Simulation summary

PBEsol+U predicts that CuZn5O6 (#8) has a net magnetization of 0.1 μB per atom.
DFT-PBEsol predicts that Pb2ZrGeN4 (#8) (P = 15 GPa) has a hole effective mass mh* harmonically averaged over directions of 0.617 m0.